{"formula": "AgBi2S3F", "sg": "P21/m", "xc": "DFT (r2SCAN)", "remark": "doubtful", "hole mass (harmonic mean over directions) [m_e]": 0.681}
{"formula": "Ca2Cu4SiGe", "sg": "P-3m1", "xc": "DFT-PBEsol", "remark": "without LO-TO splitting", "highest zone-center phonon frequency [cm-1]": 330}
{"formula": "MgFePd6", "sg": "P4/mmm, tetragonal", "case": "Ag_Mg, sublattice concentration 1/4", "xc": "DFT (r2SCAN)", "density of states within about 0.4 eV of the Fermi level [states/eV per atom]": 0.759, "spin polarisation near the Fermi level [%]": -24.88, "largest spin moment on one atom [μB]": 3.549}
{"formula": "Rh2Pt", "sg": "P-3m1, trigonal", "case": "Ag_Pt, sublattice concentration 1/9", "xc": "r2SCAN+SOC", "remark": "doubtful: it includes the strain energy of another functional's geometry", "substitution energy [eV]": 0.8}
{"formula": "Sc2Co3Si", "sg": "P63/mmc", "case": "In substituting for Si, 1 in 6", "xc": "HSEsol", "density of states within about 0.4 eV of the Fermi level [states/eV per atom]": 0.383}
{"formula": "Ga4NP3", "sg": "Pmm2, orthorhombic", "xc": "DFT-PBEsol", "density of states within about 0.4 eV of the Fermi level [states/eV per atom]": 0.024}
{"formula": "Sc3Pd2Ge4", "sg": "C2/m", "xc": "DFT-PBEsol", "density of states within about 0.4 eV of the Fermi level [states/eV per atom]": 0.423}
{"formula": "La3Ru2", "sg": "R-3c, rhombohedral", "case": "V_La^0, La-rich environment, 30 atoms per supercell", "xc": "DFT (r2SCAN)", "remark": "doubtful", "formation energy [eV]": 2.4}
{"formula": "La6As3TeSe2", "sg": "P-1, triclinic", "case": "Cl_Se, sublattice concentration 1/6", "xc": "DFT (r2SCAN)", "density of states within about 0.4 eV of the Fermi level [states/eV per atom]": 0.436}
{"formula": "MgZnSSe", "sg": "Pm, monoclinic", "xc": "HSEsol", "energy of mixing from Zn2SSe and Mg2SSe in the Pmn21 structure [meV/atom]": 13.64}
{"formula": "W3MoS2Te6", "sg": "Pmm2, orthorhombic", "case": "V_W^0 (site 3 of 3), supercell of 24 atoms", "xc": "DFT (r2SCAN)", "calculated gap between filled and empty levels [eV]": 0.000}
{"formula": "Sr2CuSi", "sg": "R3m, rhombohedral", "case": "V_Sr^0 (site 2 of 2), supercell of 28 atoms", "xc": "OFR2", "density of states within about 0.4 eV of the Fermi level [states/eV per atom]": 0.661}
{"formula": "Y2CoZn", "sg": "Fm-3m, cubic", "xc": "DFT-PBEsol", "bulk modulus [GPa]": 84}
{"formula": "Ca2AgC", "sg": "Cmcm", "xc": "PET-MAD-S 1.6 (machine-learned potential)", "bulk modulus [GPa]": 45}
{"formula": "Hf2Nb2Zn", "sg": "I4/mmm, tetragonal", "case": "(110) surface, 9.4-Å-thick slab", "xc": "HSEsol", "calculated band gap [eV]": 0.0}
{"formula": "RbClF", "sg": "I4/mmm, tetragonal", "case": "(100) surface, 7.9-Å-thick slab", "xc": "rSCAN", "calculated smallest direct gap [eV]": 2.669}